Simulation summary

Compound  Symmetry  Case  experiment  Functional  Remark  Result
BaSiF6  R-3  -  BaSiF6 (R-3m): formation enthalpy -2894 kJ/mol (298 K)  RPA@r2SCAN  -  formation energy -3.74 eV atom⁻¹
Mg4Al  Immm  -  -  HSE12s  -  average DOS within approximately ±0.2 eV of the Fermi level 0.344 states/eV per atom
Re2As3P5  P1  -  -  GAM  -  minimum optical phonon frequency ω_min at the Γ point (imaginary modes negative) 116.2 cm-1
ZnCd3Sb4P4  P1  -  -  HSE06  -  computed energy band gap 0.67 eV
intermetallic CdLaSn  P6_3/mmc  -  -  SevenNet-0 (machine-learned potential)  without LO-TO splitting  maximum zone-center phonon frequency (no LO-TO splitting) 148 cm-1
RhCu2Ga  P4/mmm  +2% uniaxial strain along [110]  -  PBEsol  without LO-TO splitting  maximum zone-center phonon frequency (no LO-TO splitting) 249 cm-1
intermetallic YLaAgCu  F-43m  -  -  HSEsol  doubtful  avg. Fermi velocity vF 4.752 10⁵ m/s
copper gallium sulfide (CuGaS2)  R-3m  -  CuGaS2 (I-42d): electron mass 0.13 m_e (phase-shift-difference)  SCAN  -  me* 0.31 m₀
MgZn2SSe2  Cmc2_1  -  -  PBEsol  -  formation energy -0.90 eV atom⁻¹
magnesium niobium oxide (Mg2Nb2O7)  C2/m  -  -  r2SCAN+rVV10  -  formation energy -2.96 eV atom⁻¹
Ca4H6BrCl  C2/m  -  -  SevenNet-0 (machine-learned potential)  -  average volume per atom 14.7 Å^3/atom
V7Cu  Im-3m  -  -  MACE-MPA-0 (machine-learned potential)  -  B0 165 GPa